copper incorporated on the aluminum sublattice at the Σ5 (210) symmetric tilt grain boundary about [001] in CsCl-type NiAl (2.73 solute atoms/nm²) was studied in DFT-r2SCAN, where its smallest distance between an copper atom and any nickel atom equals 2.50 Å, its smallest distance between an copper atom and any aluminum atom equals 2.74 Å, its net Bader charge of the Cu solute atom equals -0.18 e and its change in grain boundary normal expansion with respect to the clean boundary equals -0.04 Å.